Mg6Rh5Bi (space group Immm) by r²SCAN -> theoretical band gap Eg 0.0 eV
Ag2InAsS4 (space group P1) by HSE06 -> theoretical band gap Eg 1.5 eV
Y2H2Br3Cl (space group P3m1) by HSE06 -> theoretical band gap Eg 4.7 eV
K2ThGe2O6 (space group C2/m) by HSE06 -> theoretical band gap Eg 5.3 eV